Computed values

Task: estimate the r²SCAN on HSE06 geometries result for Na on Ga's site in wurtzite GaN in P63mc (charge +1, spin 3/2, about C3v symmetry, nucleus: Na with 4 N at 2.22 to 2.23 Å, part of the defect, 2.23 Å from the atom with the most spin).
Answer: ²³Na quadrupolar coupling constant CQ -1.38 MHz and Voronoi spin population of the atom 0.063 electrons